Simulation summary

monoclinic HfO2 (P21/c), Si on Hf's site next to a vacancy of O, on the O site with 3 Hf neighbours at a mean 2.08 Å, net spin 0 μB at charge -2 and 1 μB at charge -3, in a metastable form at charge -3
functional: r2SCAN
remark: it has rearranged away from the named sites; one charge is never the lowest (negative U); this method missed its lab check
charge-state transition level (3-/2-) referenced to the VBM: 4.58 eV
charge-state transition level (3-/2-) under the CBM: 0.00 eV